When Ti3SnO8 in Immm is calculated with HSE, the theoretical E_g is 3.31 eV. We ran GGA-PBE on GaAlBN3 in P3m1 and found that its theoretical E_g is 3.19 eV. We ran r²SCAN on hexagonal CdGeBi4P2 in P-6m2 (pressure: 3 GPa) and found that its theoretical E_g is 0.00 eV. When trigonal AlGa2P2As in P3m1 is calculated with HSE06@PBE, the theoretical E_g is 2.16 eV. We ran HSE on tetragonal TiHfPb2O6 in P4/mmm and found that its theoretical E_g is 2.86 eV. We ran HSE on trigonal PtZrS2Se2 in P3m1 (under +1.5% shear between [0001] and [1-100]) and found that its theoretical E_g is 0.51 eV. We ran HSE06@PBE on trigonal MoW3Se5Te3 in P3m1 (under +4.5% shear between [11-20] and [0001]) and found that its theoretical E_g is 1.09 eV. When trigonal VReS2Se2 in P3m1 is calculated with r2SCAN+rVV10, the theoretical E_g is 0.00 eV. We ran HSE on a 2D form of SnMoS2Se2 and found that its theoretical E_g is 0.00 eV. When orthorhombic VWN2 in Imm2 is calculated with revPBE, the theoretical E_g is 0.00 eV. When tetragonal VNbCSi in P4/mmm (at the lattice parameters of NbTaCSi) is calculated with GGA-PBE, the theoretical E_g is 0.00 eV. When tetragonal PbSnSe2 in P4/mmm is calculated with GGA-PBEsol, the theoretical E_g is 0.00 eV. When monoclinic Ge2BiSbTe5 in Cm (under biaxial strain of +1% in the (010) plane) is calculated with r²SCAN (remark: doubtful: the gap is so narrow that the bands may be crossed or inverted), the theoretical E_g is 0.12 eV. When HfTiO4 in P-4m2 is calculated with r2SCAN+rVV10, the theoretical E_g is 2.78 eV. Experimentally, HfTiO4 (orthorhombic, Pbcn) has an optical gap of 3.42 eV (nanostructure, nanocrystalline sputtered film, allowed indirect transition, optical transmission). We ran MS2 on orthorhombic HgCdSSe in Pmm2 (under biaxial strain of +1.2% in the (001) plane) and found that its theoretical E_g is 0.23 eV. We ran revPBE on orthorhombic BiY3O4Se2 in Amm2 (under biaxial strain of -0.5% in the (010) plane) and found that its theoretical E_g is 1.82 eV.